Simulation summary

Task: estimate the HSE06 result for the fluorite CaF₂ (1 1 1) surface (15.6 Å thick layer).
Answer: calculated band gap E_g 8.59 eV
In experiments on bulk CaF2 (Fm-3m), the band gap is 11.8 eV.

Q: What does WC give for a (10-10) film of TiS (about 8 Å thick, with Te for the outermost S)?
A: The calculated band gap E_g is 0.00 eV.